First-principles data

orthorhombic Ir₂In₂B (Immm) (under 4.5 GPa) was studied in LDA, where its density of states within about 0.2 eV of the Fermi level equals 0.310 states/eV per atom.